First-principles data

1. ZnZr6N4 [Cmcm, orthorhombic]: r2SCAN absorption cross section per unit volume of a small sphere in water from 400 to 700 nm 19 μm²/μm³, absorption cross section per unit volume of a small sphere in water from 700 to 1350 nm 4.8 μm²/μm³
2. CaLaAgAl [F-43m, cubic]: r2SCAN interband ε2 at 3 eV 5.9, interband ε2 at 5 eV 4.6
3. Li2EuGeSe2S2 [C2, monoclinic]: r2SCAN Eu 5d orbital occupancy per atom 1.3, Eu 4f orbital occupancy per atom 7.0, barycentre of the filled part of the Eu 4f band referenced to the valence band edge Ev -0.05 eV, Ge 4s orbital occupancy per atom 1.2, barycentre of the filled part of the Ge 4s band referenced to the valence band edge Ev -11.17 eV, Ge 4p orbital occupancy per atom 2.2
4. La2AgScTe5 [Cmc21, orthorhombic]: r2SCAN+rVV10 mean atomic volume 30 Å³/atom